First-principles data

formula, space group, system, theory, remark, result
HfNbTi3C5, I4mm, "substitutional Y impurity at the Hf site, 1 of 5 replaced", r²SCAN+rVV10, -, substitution energy E_sub 2.53 eV
wolframite-type MgMoO4, P2/c, "(001) surface, 9.8 Å film", DFT-PBEsol, -, conduction band minimum below the vacuum level 4.89 eV
Na3TaS4, I-42m, "(100) slab, film thickness 15.4 Å", HISS, -, calculated lowest direct band-gap energy E_dir 3.221 eV
CaGe2, P-3m1, -, vdW-DF3-opt1, -, DOS near EF (about ±0.4 eV) 0.222 states/eV per atom
BaNiO2, Cmcm, "(100) surface, 14.1 Å film", PBEsol+U, doubtful: it includes the strain energy of another functional's geometry, surface energy γ 1.43 J/m^2
beta-WB, -, "(100) slab, film thickness 9.5 Å", DFT (LDA), -, work function Φ 4.71 eV
beta-BeO, -, "substitutional H impurity at the O site, 1 of 32 replaced", MS-PBEl, -, total spin magnetic moment of the cell 1 μ_B; largest single-site spin moment (m_max) 0.156 μ_B
Sc3HfPd4, R-3m, "(11-20) slab, film thickness 6.9 Å", DFT (r2SCAN), -, average nearest-neighbour interatomic distance 2.736 Å; film thickness t from the outermost nuclear positions 4.783 Å; smallest interatomic separation 2.658 Å
In3N2P, P1, "neutral native P interstitial, 24-atom supercell", DFT (r2SCAN), -, maximum host-atom displacement 0.750 Å
Pt5SiBi, P4/mmm, -, r²SCAN+SOC, "doubtful: the average over energy may be far from the value at the Fermi level itself, and can even change the other way", DOS near EF (about ±0.4 eV) 0.437 states/eV per atom
CaPdRhGe2, I-4m2, "neutral Ge vacancy, 25-atom cell", DFT (r2SCAN), -, average outward displacement of the defect's nearest neighbors -0.004 Å; maximum host-atom displacement 0.107 Å
Hf2PtSe3Te3, -, "substitutional S impurity at the Se site (site 2 of 3) in a sheet, 1 of 9 replaced", hybrid DFT (HSE06), doubtful: it includes the strain energy of another functional's geometry, substitution energy E_sub -0.22 eV
CrGaSe3, P21/m, "sheet, 1 layer", hybrid DFT (HSE06), -, net magnetization 0.60 Bohr magnetons per atom
CoPt4, -, "slab cut parallel to the (10-11) plane, slab thickness ca. 7 Å, Miller indices {733} in the underlying cubic lattice, Ni substitution at the outermost Pt positions", DFT (r2SCAN), -, net magnetization 0.69 Bohr magnetons per atom
Nb3WMo2, -, "slab cut parallel to the (010) plane, t_film ≈ 8 Å, surface ∥ parent {100}_tet, Cu replacing the outermost Mo", HISS, -, calculated electronic band gap 0.00 eV
Sc3Zr, C2/m, "Nb substituting for Sc (site 1 of 3), 1 in 24", DFT (r2SCAN), -, DOS near EF (about ±0.4 eV) 1.438 states/eV per atom